{"formula": "monoclinic silver tin antimonide (AgSn2Sb3)", "sg": "No. 9", "case": "neutral Sb vacancy defect (v_Sb) (site 3 of 3), 36-site supercell", "xc": "hybrid DFT (HSE06)", "density of states within about 0.4 eV of the Fermi level [states/eV per atom]": 0.168}
{"formula": "trigonal SnGe2STe2", "sg": "No. 156", "xc": "TPSS", "calculated widest gap near the Fermi level [eV]": 0.529, "calculated gap between filled and empty levels [eV]": 0.529}
{"formula": "rhombohedral magnesium mercury zinc sulfide (MgHg2ZnS4)", "sg": "No. 160", "case": "In dopant on a Zn site (In_Zn), sublattice concentration 1/4", "xc": "DFT (r2SCAN)", "lattice constant a [Å]": 4.091, "lattice constant c [Å]": 39.92, "mean distance from the doped site to its 4 nearest neighbours [Å]": 2.559, "change in volume per atom [%]": 2.781}
{"formula": "Ba2PtAuAl4", "sg": "Amm2", "case": "(010) surface, 6.4 Å film", "xc": "DFT (r2SCAN)", "density of states within about 0.2 eV of the Fermi level [states/eV per atom]": 0.511}
{"formula": "In3Ga2AlN6", "sg": "P2", "case": "neutral N vacancy (next to 2 Ga and 2 In), 24-atom cell, from the pure elements", "xc": "hybrid DFT (HSE06)", "remark": "doubtful: it includes the strain energy of another functional's geometry", "formation energy [eV]": 2.63}
{"formula": "Ca6VO8", "sg": "Fm-3m", "case": "Cu substituting for Ca, 1 in 12", "xc": "hybrid DFT (HSE06)", "net spin moment of the cell [μB]": 1, "largest spin moment on one atom [μB]": 0.495}
{"formula": "Li2RuBr6", "sg": "R-3", "xc": "PBEsol+DMFT", "calculated band gap [eV]": 0.28}
{"formula": "δ-Al3Ni2(11-20) surface", "case": "6.0 Å slab", "xc": "DFT (r2SCAN)", "work function [eV]": 4.76}